Crystal & Symmetry & Method & Remark & Result \\
\hline
Ba5In4Te4Se7 & Imm2 & r2SCAN+rVV10 shifted to the HSE06 gap & - & theoretical onset–gap separation (E_onset − E_gap) 0.20 eV; direct absorption edge (α = 10 μm⁻¹) 2.88 eV; direct-transition absorption coefficient α(589 nm) 2.1 per μm; ideal solar cell efficiency for a 0.5 μm thick absorber with direct absorption only 21.2 % \\
CaBiO2At & I4mm & r2SCAN shifted to the HSE06 gap+SOC & - & real part of the refractive index at 589 nm with the electric field perpendicular to c 2.66; refractive index n_c at 589 nm 2.55 \\
NiSnP & P2_1/c & r²SCAN & - & theoretical electronic band gap E_g with SOC included 0.00 eV \\
Sr2Pd5Zn5 & Pmmm & r²SCAN & metallic, and in good metals electrons carry most of the heat & B/G 2.44; longitudinal sound velocity 4.30 km s⁻¹; shear wave velocity 2.21 km s⁻¹; mean acoustic wave velocity 2.48 km s⁻¹; Debye temperature T_D 280 K; minimum lattice thermal conductivity 0.70 W/mK \\
CsBiCr2O8 & C2/m & r2SCAN+SOC & - & r²SCAN bandgap including SOC 1.84 eV \\
WPd6Pt2 & C2/m & r²SCAN & - & rigidity modulus 82.0 GPa; Young modulus 219 GPa; Poisson ratio (ν) 0.34; density ρ 15 g/cc; bulk modulus (K) 222 GPa; elastic anisotropy index Aᵁ 0.65 \\
Zr5Co2Bi & I4/mcm & r²SCAN & - & magnetic moment 0.00 Bohr magnetons per atom \\
Ca2LaZn & I4/mmm & r²SCAN & - & volume-normalised absorption cross-section of a small spherical particle in water over 400–700 nm 42 μm²/μm³; volume-normalised absorption cross-section of a small spherical particle in water over 700–1350 nm 6.3 μm²/μm³ \\
Li3NdSb2 & P-3m1 & r²SCAN & - & interband part of Im ε(ω) at a photon energy of 3 eV 11; interband part of Im ε(ω) at a photon energy of 5 eV 10 \\
Pr2O2(CN2) & P-3m1 & r²SCAN & - & occupation n_2p per N atom 3.9; nitrogen 2p band centre (filled states only, valence band top at zero) -2.72 eV \\
Cu9Ta16O48 & Fmmm & HSE06 & - & theoretical E_g (one spin channel) 2.14 eV \\
InIBr & C2 & r2SCAN+rVV10 & - & E_hull 41 meV/atom; cohesive energy 2.58 eV per atom; density ρ 4.48 g/cc; ΔH_f (incl. SOC) -0.712 eV per atom \\
Ca2Pt5Si3 & Ibam & r²SCAN & - & average Bader volume of Ca 12.8 Å^3; average Bader volume of Pt 23.9 Å^3; average Bader volume of Si 11.1 Å^3 \\
CeAc2CrO6 & Fm-3m & r2SCAN+U & - & formation enthalpy -3.23 eV per atom \\
L12 ScPt3 & Pm-3m & r²SCAN & - & interband part of Im ε(ω) at a photon energy of 0.5 eV 13; interband part of Im ε(ω) at a photon energy of 0.75 eV 30; interband part of Im ε(ω) at a photon energy of 1 eV 20; interband part of Im ε(ω) at a photon energy of 1.25 eV 19; interband part of Im ε(ω) at a photon energy of 1.5 eV 19; interband part of Im ε(ω) at a photon energy of 2 eV 27 \\
LaYCo2Si4 & Pm & r²SCAN & - & volume 17.0 A^3/atom \\